Formula; Symmetry; Functional; Threshold energy for direct absorption of 1 per micrometer [eV]; Theoretical absorption onset relative to the band gap [eV]; Threshold energy for direct absorption of 10 per micrometer [eV]; α_direct at λ = 589 nm [per μm]; Ideal solar cell efficiency η (thickness L = 0.5 μm, direct absorption) [%]
HgBr2·H2O; Cmc21; r2SCAN+rVV10 shifted to the HSE06 gap; 3.94; 0.67; 4.91; 0.00; 0.1
Bi3O4F; C2; r2SCAN shifted to the HSE06 gap; 3.66; 0.07; 4.43; 0.00; 0.6
C4H20Cl4CoN2O4; P-1; r2SCAN+U+rVV10 shifted to the HSE06 gap; 5.67; 0.82; 7.30; 0.00; 0.0
SrAgBiF6; P42nm; r2SCAN shifted to the HSE06 gap; 5.27; 0.17; 5.73; 0.00; 0.0
Sr2SeF2; I4/mmm; r2SCAN shifted to the HSE06 gap; 4.25; 0.17; 4.56; 0.00; 0.0
KTaMoO6; P3; r2SCAN shifted to the HSE06 gap; 4.66; 0.00; 4.72; 0.00; 0.0
SrMnOSe; P21/m; r2SCAN shifted to the HSE06 gap; 3.08; 0.11; 3.55; 0.00; 3.8
Na3Sr2OsO6; C2/m; r2SCAN shifted to the HSE06 gap; 3.10; 0.14; 3.16; 0.00; 2.0
YScH2Cl4; P-6m2; r2SCAN+rVV10 shifted to the HSE06 gap; 4.23; 0.00; 4.24; 0.00; 0.0
TlPuBr4; C2/m; r2SCAN+rVV10 shifted to the HSE06 gap; 3.47; 0.56; 5.18; 0.00; 2.5
C18H42N4O4; P-1; r2SCAN+rVV10 shifted to the HSE06 gap; 7.16; 0.02; 7.41; 0.00; 0.0
CsRhPbH6; P3m1; r2SCAN shifted to the HSE06 gap; 3.03; 0.25; 3.17; 0.00; 3.8